DFT results

DFT-r2SCAN predicts that SrZrSb (I4/mmm) (+1.2% biaxial strain in the (001) plane) has a lattice parameter along the a axis of 4.544 Å, a length of lattice vector c of 17.55 Å, a ρ of 5.512 g/cm^3, a mean nearest-neighbour (NN) spacing of 3.175 Å, a minimum first-shell distance around Sb of 3.092 Å and a d<sub>max</sub> from Sb to its first coordination shell of 3.658 Å.
DFT-PBEsol gives CdAg<sub>2</sub>SiS<sub>3</sub>Te (Pc, No. 7) a total energy with respect to the Cm-ordered phase of 1.254 meV per atom.
vdW-DF2 gives RuAg (P4/mmm, No. 123) an atomic volume of 17.3 Å^3/atom.
DFT-r2SCAN predicts that In<sub>7</sub>P<sub>4</sub>Sb<sub>3</sub> (R3m, No. 160) has an atomic volume of 29.6 Å^3/atom.
DFT (LDA) predicts that ZnPtMnTi (I-4m2, No. 119) has a D(E) averaged from about 0.4 eV below to about 0.4 eV above E<sub>F</sub> of 1.074 states/eV per atom and a largest on-site spin moment of 1.313 μ_B.
MACE-MPA-0 (machine-learned potential) predicts that Al2RuCu2 (I4/mmm) has a bulk modulus B of 155 GPa.
PET-OMat-S (machine-learned potential) predicts that Ni<sub>2</sub>RuAlC (P4/mmm, No. 123) has an atomic volume of 11.4 Å^3/atom.
vdW-DF-cx gives Co<sub>5</sub>Ir<sub>2</sub>Ru<sub>3</sub> (P3m1, No. 156) (remark: doubtful: it includes the strain energy of another functional's geometry) an enthalpy of formation of 0.08 eV/atom.
DFT-r2SCAN gives Cd<sub>4</sub>PbS<sub>3</sub>Se<sub>2</sub> (R3m, No. 160) an atomic volume of 28.5 Å^3/atom.
r²SCAN+D3(BJ)-ATM gives NbWZr2S8 (P3m1) (at 1.5 GPa) a D(E) averaged from about 0.4 eV below to about 0.4 eV above E<sub>F</sub> of 0.318 states/eV per atom.
MACE-MPA-0 (machine-learned potential) gives Mo4CoGaS8 (F-43m) a G<sub>H</sub> of 47.44 GPa, a Young's modulus E in the Hill approximation of 128.1 GPa, a c<sub>11</sub> of 194.9 GPa, a c<sub>12</sub> of 116.2 GPa, a c<sub>44</sub> of 53.74 GPa and a Poisson's ratio (Hill) of 0.350.
PET-MAD-S 1.6 (machine-learned potential) predicts that GaScN<sub>2</sub> (P3m1, No. 156) (at 1.5 gigapascals) has an atomic volume of 12.8 Å^3/atom.
DFT-PBEsol predicts that CdScSbS (R3m) (remark: without LO-TO splitting) has a highest phonon wavenumber at q = 0 (without LO–TO splitting) of 341 cm^-1.
PET-OMAD-S (machine-learned potential) gives GaZn<sub>4</sub>Cu<sub>5</sub> (P4/mmm, No. 123) a c<sub>11</sub> of 115.4 GPa, a c<sub>12</sub> of 124.7 GPa, a c<sub>13</sub> of 115.1 GPa, a c<sub>33</sub> of 134.2 GPa and a c<sub>44</sub> of 77.38 GPa.
DD-r²SCANH predicts that GaLaN<sub>2</sub> (P3<sub>1</sub>21, No. 152) (-3.6% axial strain in the [0001] direction) has a calculated E<sub>g</sub> of 4.16 eV.
PET-OMat-S (machine-learned potential) gives FeRb<sub>2</sub>F<sub>5</sub> (P4/mmm, No. 123) (-3% axial strain in the [001] direction) a strain energy E<sub>s</sub> of 5.130 meV per atom and a uniaxial stress σ (positive in tension) of -2.712 GPa.